DFT results

According to PET-OMAD-S (machine-learned potential), a sheet of TaPtS4 (remark: doubtful: the cell and its end members may not have kept one structure) has an energy of mixing from TaS2 and PtS2 as such sheets of 120.8 meV/atom.